* Al [Fm-3m, cubic], cleavage along a (111) plane decorated with H interstitials, hydrogen sheet concentration 3.63/nm², equivalent to 1 in every 4 primitive planar cells, neutral supercell, split at an interlayer distance of 2.30 Å: PBEsol on rescaled r2SCAN geometries (remark: not checked against measurements) energy per unit cross-sectional area to cleave into two relaxed surfaces 1.653 J m-2